Computed values

At the PBEsol on HSE06 geometries level, the V$_{O}$-V$_{Si}$ complex in alpha-quartz silicon dioxide [P3$_{2}$21] (charge -1, spin 1/2, about C1 symmetry, nucleus: Si with 4 O at 1.60 to 1.62 Å, 6.52 Å from the atom with the most spin) (remark: the isotropic part lacks core polarization) shows a Si-29 contact hyperfine constant of -2.44 MHz and an anisotropic part b of the silicon-29 hyperfine interaction (where A∥ = a + 2b) of -0.52 MHz.

According to rev-vdW-DF2, aniline adsorbed on bare TiN(100) (non-dissociative adsorption, θ = 0.86 nm⁻²) has a shortest bond from adsorbate N to surface Ti of 2.38 Å.

At the RPBE//rev-vdW-DF2 level, the (10-10) surface of Ti5Si3 [P63/mcm] (outer planes as cut: Ti2/Ti2/Si2/Si2 at depths of 0.0/0.5/0.9/2.3 Å) (remark: not checked against measurements) shows a specific surface energy (at mid-range chemical potentials) of 2.26 J m-2.

According to HSE06 hybrid DFT, monolayer 1T-ZrSe$_{2}$ (free-standing) containing OH_Se (remark: such sites, shapes and spins missed their lab check) has an overall spin moment when the charge is +1 of 0.0 μ_B and an overall spin moment when the charge is -1 of 0.0 μ_B.

At the harmonic transition-state theory on optB88-vdW//rev-vdW-DF2 level, the reaction CH3F* → CH3* + F* on Ru(0001) (remark: the same calculation in rev-vdW-DF2 missed its lab check on barriers) shows a lg(k$_{fwd}$/s⁻¹) at 200 °C of -2.4, a lg(k$_{fwd}$/s⁻¹) at 300 °C of 0.1, a lg(k$_{fwd}$/s⁻¹) at 400 °C of 1.8, a log10 k$_{b}$ (s⁻¹ per site, unit coverages) at 300 °C of -9.4 and a common logarithm of the reaction probability per molecule striking the surface from the gas at 300 °C of -11.9.

According to r²SCAN-D4//ωB97X-D3(BJ), the gas-phase dissociative ionization e⁻ + TaF5(NHMe2) → TaF4(NHMe2) + F⁺ + 2 e⁻ (remark: not checked against measurements) has a thermodynamic threshold energy at 0 K of 23.93 eV.

At the r2SCAN meta-GGA level, amorphous In_5Y_1O_x (remark: a learned potential made the glass; not checked against measurements; sensitive to soft modes) shows an ionic part of the static dielectric constant of 12.0.

According to r2SCAN meta-GGA, H$_{i}$ in tungstenite (tungsten disulphide) [P6$_{3}$/mmc] (2H, expt. lattice constants, q = -1, Cs defect symmetry) has a H–S bond length at the defect of 1.478 Å and a net spin magnetic moment of 0 μ_B.

At the LDA on r²SCAN+rVV10 geometries level, hafnium substituting for gallium at the 180-degree domain wall on (21$\bar{3}$0) in wurtzite GaN (IDB* structure, kink-kink separation 2.5 cells, kink-mediated wall motion using the existing kinks, defect charge state q = +1, areal density 1/(87 Å²) on the wall) (remark: not checked against measurements; uncorrected for its images' field, which can attract the wall) shows a defect-to-DW binding energy (positive means attraction) of 0.141 eV and an absolute difference in defect energy between the two domains of 0.001 eV.

According to r²SCAN on HSE06 geometries, N$_{i}$ in β-gallia (charge +2, spin 1/2, about C1 symmetry, nucleus: N with 2 O at 1.30 to 1.35 Å and 1 Ga at 1.98 Å, part of the defect and with the most spin) (remark: in a test radical the isotropic part was over 25% off the all-electron value) has a ¹⁴N isotropic hyperfine coupling constant of 59.9 MHz and a dipolar hyperfine coupling T of ¹⁴N (A∥ = A$_{iso}$ + 2T) of 39.6 MHz.

At the ωB97M-V//ωB97X-D3(BJ) level, the gas-phase dissociation GaMe2(StBu) → GaMe2 + StBu (remark: not checked against measurements) shows a bond dissociation energy (BDE) at 0 K of 3.61 eV.

According to RPBE-D3//r²SCAN+rVV10, adsorbed SiF$_{4}$ on bare amorphous InGaZnO$_{4}$ (non-dissociative adsorption, θ = 0.86 nm⁻²) (remark: not checked against measurements; one small patch, and a learned potential made the glass) has a ΔE$_{ads}$ (negative means binding) of -0.91 eV.

According to r²SCAN+rVV10, a C atom (in C2H6B; bonded to 3 H and B; one of 2 alike) of reacted BMe3 (split into C2H6B (on Si) and CH3 (on Si)) on bare Si(100), with buckled dimers (p(2×2)) (coverage 0.85 per nm²) (remark: other products may be lower) has a C-H bond length (min) of 1.09 Å, a longest C–H bond length of 1.10 Å, an interatomic distance between bonded C and B atoms of 1.56 Å and a vertical position with respect to the top non-H surface atom prior to adsorption of 2.4 Å.

According to DD-PBE0 on HSE06 geometries, W$_{i}$ in monoclinic hafnium dioxide [P2$_{1}$/c] (charge +1, spin 1/2, about C1 symmetry, nucleus: Hf with 7 O at 2.04 to 2.26 Å, 4.94 Å from the atom with the most spin) (remark: hardly checked against measurements for such a metal; the isotropic part lacks core polarization) has an isotropic hyperfine coupling constant of ¹⁷⁷Hf of 18.6 MHz and a dipolar ¹⁷⁷Hf hyperfine coupling constant T (A∥ = a$_{iso}$ + 2T) of 1.03 MHz.

At the r²SCAN-D4//ωB97X-D3(BJ) level, the gas-phase dissociative ionization e⁻ + CoO2 → CoO + O⁺ + 2 e⁻ (remark: not checked against measurements; a ground state's spin is unsure) shows a thermodynamic threshold energy at 0 K of 17.55 eV.

At the LAK on r²SCAN geometries level, a Ga atom (bonded to 4 O; to 5 O without the defect; 2.20 Å from the defect) at an O vacancy (charge +2; the missing O was bonded to 1 In and 3 Ga; nearest metals In at 2.0 Å, Ga at 2.2 Å, Ga at 2.4 Å, Ga at 2.8 Å and Ga at 3.3 Å) in amorphous indium-gallium oxide (1:5 In:Ga) (remark: such values missed their lab check; a learned potential made the glass; includes a lasting rearrangement of the glass) shows a ⁷¹Ga quadrupolar coupling constant C_Q of 17.9 MHz.